Simulation summary

Compound; Symmetry; Theory; Remark; P type limit above valence band [eV]; N type limit below conduction band [eV]
BaSb2B2O7; R32; r2SCAN with HSE06 band edges; -; 1.67; 0.03
Au2O3; Fdd2; r2SCAN with HSE06 band edges; only lower bounds; -0.40; -0.66
SnSiSe3; P21/c; r2SCAN+rVV10 with HSE06 band edges; -; 0.26; 0.80
U3CdNa4N8; R-3m; r2SCAN with HSE06 band edges; "only lower bounds; Its two limits cross in one growth, so at every Fermi level some native defect's formation energy is below zero, and by these energies the crystal would disorder or decompose in that growth"; 1.32; 1.74
SrCaO2; I41/amd; r2SCAN with HSE06 band edges; only lower bounds; 0.19; -0.02
Zn3TeS2; Cc; r2SCAN with HSE06 band edges; -; -0.31; 0.19
Cu2SiSeS2; Imm2; r2SCAN with HSE06 band edges; -; -0.67; 0.38
LaSiP3; P21/c; r2SCAN with HSE06 band edges; -; -0.45; -0.50
MgBeSe2; I-42d; r2SCAN with HSE06 band edges; -; -0.12; 0.40
ordered Hf0.5Zr0.5O2; P-1; r2SCAN with HSE06 band edges; only lower bounds; 0.99; -0.26
Bi4Mg5Ba; P-3m1; r2SCAN+rVV10 with HSE06 band edges; -; -0.17; -0.29
ScGeSbO6; P42nm; r2SCAN with HSE06 band edges; -; 2.16; 0.75